Computed values

At the transition-state theory on r2SCAN+rVV10 (no better than guessing on published processes) level, the initial uptake of tetraisopropoxohafnium with no inhibitor on 2×1 reconstruction of Si(100) saturated with one H per dimer atom, compared against amorphous SiO2 carrying 4.1 OH per nm² (gas-phase precursor at a pressure of 10 Pa) (remark: this method missed its lab check on sticking probabilities; first steps on ideal surfaces, not a film's selectivity; one patch of a glass that a learned potential made; the slab has a lower form; this approach missed its lab check on selectivity) shows a log10 of the uptake rate on H-terminated Si over that on SiO2 (350 °C) of -10.6.